At the HSE06 level, ordered Na0.25Li0.75Cl0.5I0.5 (No. 5) (remark: doubtful: it includes the strain energy of another functional's geometry) shows a mixing energy relative to Li2ClI and Na2ClI in the I-42d structure of 2.482 meV per atom.